First-principles data

Compound	Case	Theory	Remark	Indium-115 quadrupolar coupling C_Q [MHz]	Asymmetry parameter η of the electric field gradient tensor
a-InGaZnO₄ (low density, 5.24 g/cc)	In atom (with a share of the trapped electrons; neighbours O at 2.03, 2.14, 2.29 and 2.37 Å; nearest metal In at 2.76 Å; 2.09 Å from the defect) at an O vacancy (charge 0; the missing O was bonded to 2 In and 2 Zn; nearest metals In at 2.1 Å, In at 2.1 Å, Zn at 2.5 Å, Zn at 2.6 Å and Ga at 3.7 Å)	HSE06 on r2SCAN geometries	such values missed their lab check, which had only other elements; a learned potential made the glass; includes a lasting rearrangement of the glass	-345	0.56